DFT results

| crystal | space group | system | functional | remark | result |
|---|---|---|---|---|---|
| cadmium dichloride (CdCl2) | - | two-dimensional (2D) nanosheet, two monolayers in the same orientation, chlorine above cadmium | HSE06@PBE | - | ionization potential 8.91 eV |
| ZrSnSe2S2 | Pm | 3 + 3 superlattice | PBE+D3(BJ) | - | volume 23.8 Å³ per atom |
| SnPtSe2S2 | P2_1/m | superlattice with a 2 + 2 repeat | rev-vdW-DF2 | - | mean distance from Se to its 3 nearest neighbours 2.617 Å; mean distance from S to its 3 nearest neighbours 2.519 Å |
| PtRuNi2Si2Ge2 | P1 | superlattice with a 2 + 2 repeat | revPBE | doubtful: it includes the strain energy of another functional's geometry | formation energy -0.43 eV per atom |
| Bi2SeTe2 | - | two-dimensional (2D) nanosheet | PBE | doubtful: it includes the strain energy of another functional's geometry | formation energy -0.26 eV per atom |
| BAlSbAs | Pm | superlattice with a 1 + 1 repeat | LDA | - | formation energy 0.17 eV per atom |
| ZrAlFe4 | Pmma | superlattice with a 2 + 2 repeat | EAM (force field) | - | bulk modulus 173 GPa |
| PbBr2 | - | sheet, two layers, parallel, Br over Pb | rev-vdW-DF2 | - | lattice constant a 4.405 Å; mean distance to the nearest neighbour 3.057 Å; height between the outermost atoms 9.808 Å; spacing of the two layers' centres 6.413 Å |
| vanadium(IV) sulfide (VS2) | - | two-dimensional (2D) nanosheet, 2L, θ = 180°, S atop V | LDA | doubtful | binding energy of the two layers 0.301 J/m² |
| HfZrCN | P3m1 | - | PET-OMat-S (machine-learned potential) | - | volume 12.4 Å³ per atom |
| SbNbC2 | - | two-dimensional (2D) nanosheet | HSE03 | doubtful | ionization potential 6.14 eV |
| TiPtSiGe | Pm | superlattice with a 1 + 1 repeat | optB88-vdW | - | density of states within about 0.4 eV of the Fermi level 0.461 states/eV per atom |